Simulation summary

r²SCAN ΔSCF run on In-Ga-Zn oxide (amorphous, 5:1:6 metal atomic ratio), O atom (of a hydroxyl; neighbours Zn at 1.96 Å (which has 4 O), Zn at 1.99 Å (4 O), In at 2.18 Å (4 O); H at 1.008 Å; 1.01 Å from the defect) at interstitial H (charge +1; as a hydroxyl; nearest metals Zn at 2.4 Å, Zn at 2.4 Å, In at 2.6 Å, Ga at 2.7 Å and In at 2.9 Å) (remark: a learned potential made the glass; without the cell's charged background, about 0.2 eV higher per unit of positive charge) finished: O 1s BE shift vs. mean O BE of the defect-free film = 1.95 eV
r²SCAN ΔSCF on HSE06 geometries run on amorphous Al2O3 film on amorphous In3GaZn2O8, O atom (bonded to 1 H at 0.99 Å, 1 Zn at 2.00 Å and 2 In at 2.17 to 2.18 Å; bonded to the added H; 7.3 Å into the amorphous In3GaZn2O8 from the interface) at interstitial H (charge +1; 6.8 Å into the amorphous In3GaZn2O8 from the interface) in a stack (remark: atoms' shifts narrowly missed their lab check; one small model of the interface) finished: O 1s chemical shift from the average binding energy in the bulk-like region of the amorphous In3GaZn2O8 in the absence of the defect = 1.47 eV
r²SCAN ΔSCF run on amorphous InGaZnO4, O atom (neighbours Ga at 1.81 Å (which has 4 O), Zn at 1.97 Å (5 O), In at 2.12 Å (4 O); 3.86 Å from the defect) at interstitial H (charge -1; as H on metal; nearest metals In at 1.8 Å, In at 2.2 Å, Zn at 2.4 Å, Ga at 3.1 Å and Ga at 3.3 Å) (remark: not checked against measurements; a learned potential made the glass; usually not the lowest form at this charge; includes a lasting rearrangement of the glass; without the cell's charged background, about 0.2 eV higher per unit of positive charge) finished: O 1s BE shift vs. mean O BE of the defect-free film = -0.13 eV
LAK ΔSCF on r²SCAN geometries run on metal-insulator-metal stack (amorphous Al2O3, TaN(001) electrodes, O excess of 4.8 atoms/nm²), O atom (bonded to 2 Al at 1.72 to 1.74 Å and 1 La at 2.36 Å; bonded to the added La; 2.8 Å into the amorphous Al2O3 from the electrode's outer plane) at La on Ta's site (0.8 Å outside the electrode's outer plane) in a stack (remark: atoms' shifts narrowly missed their lab check; one small model of the interface; the stack has a lower, rebuilt form; includes a wider rearrangement of the stack; atoms move off their sites; the shift's zero is unsure by a few tenths of an eV) finished: O 1s binding energy minus its average over sites 3 to 5.5 Å from the metal in amorphous Al2O3 without the defect = -0.73 eV